First-principles data

InAlGa2SbAs3 (space group Pmm2) by GGA-PBEsol → mixing energy relative to InAl3SbAs3 and InGa3SbAs3 in the Pmm2 structure 9.767 meV atom⁻¹
In2AlGa5Sb2As6 (space group Fmm2) by DFT-LDA (remark: doubtful: it includes the strain energy of another functional's geometry) → mixing energy relative to InAl3SbAs3 and InGa3SbAs3 in the Pmm2 structure 6.227 meV atom⁻¹